| Formula | Space group | System | Functional | Remark | Result |
|---|---|---|---|---|---|
| GaAs (gallium arsenide) | - | interstitial Pt diffusion, zinc-blende, q=0 | r2SCAN | - | migration barrier (in all three dimensions) 0.56 eV |
| rutile-type ruthenium dioxide | - | dilute limit of Ag doping | r2SCAN | it replaces Ru | heat of solution at saturation 1.72 eV; change of volume 6.1 Å³ per solute atom; solute moment 0.1 μB |
| orthorhombic TcP$_{3}$(100) surface | #62 | top layer P, then Tc, from the bulk band edges | r2SCAN | - | electron affinity 4.63 eV |
| orthorhombic YOF (yttrium oxyfluoride) | #62 | N substituting for O | HSE06 | - | transition level above valence band (+3/+2) 1.40 eV; transition level below conduction band (+3/+2) 5.25 eV; transition level above valence band (0/-1) 2.32 eV; transition level below conduction band (0/-1) 4.34 eV |
| Na2Li(NH2)3 | P42/m | Mg on Li's site | HSE06 | - | transition level above valence band (+1/0) 3.96 eV; transition level below conduction band (+1/0) 0.03 eV |
| perovskite-type Rh$_{3}$ScB | - | neutral Rh vacancy, Rh-rich | r2SCAN | - | formation energy 1.03 eV |
| monoclinic BaSb$_{2}$Se$_{4}$ | #14 | Co substituting for Sb, 4e site (0.4, 0.03, 0.59) | r2SCAN+rVV10 with HSE06 band edges | - | transition level above valence band (+1/0) 0.11 eV; transition level below conduction band (+1/0) 1.53 eV; transition level above valence band (0/-1) 0.33 eV; transition level below conduction band (0/-1) 1.31 eV; transition level above valence band (-1/-2) 1.46 eV; transition level below conduction band (-1/-2) 0.18 eV |
| monoclinic RhZnF$_{5}$ | #15 | H in an interstitial position | r2SCAN with HSE06 band edges | - | transition level above valence band (+1/0) 2.01 eV; transition level below conduction band (+1/0) 1.22 eV |
| monoclinic GaInAg$_{2}$Te$_{2}$Se$_{2}$(11$\bar{1}$) surface | #5 | top layer Te, then Ga, from the bulk band edges | HSE06 | - | ionization energy 5.75 eV |
| monoclinic Sn$_{5}$O$_{6}$(100) surface | #14 | top layer Sn, then O and O, from the bulk band edges | HSE06 | - | ionization energy 5.16 eV |
| cubic InMnCu$_{2}$(110) surface | #225 | top layer InMnCu2, then InMnCu2 | r2SCAN | - | moment within spheres of topmost atoms (Mn) 4.21 μB |
| trigonal InSiSe$_{3}$(10$\bar{1}$2) surface | #162 | top layer Se, then Se, InSi, Se and Se | r2SCAN+rVV10 | - | tensile surface stress averaged over directions 0.3 N/m |
| tetragonal NiYBC(100) surface | #129 | top layer NiYBC, then NiYBC | r2SCAN | - | work function 3.57 eV |
| monoclinic MoCaSr$_{2}$O$_{6}$ | #14 | Sr-on-Ca antisite defect, at the chemical potential limit most favorable to the defect | r2SCAN with HSE06 band edges | further charges may be stable | formation energy with Fermi level at valence band top (charge 0) 0.34 eV |
| rhombohedral YRbO$_{2}$(10$\bar{1}$4) surface | #166 | top layer O, then RbY | r2SCAN | - | surface energy 0.59 J/m2 |
| β-Zn2P2O7 | C2/m | Al on Zn's site, in the growth that favours it most | r2SCAN with HSE06 band edges | further charges may be stable | formation energy with Fermi level in mid gap 0.08 eV |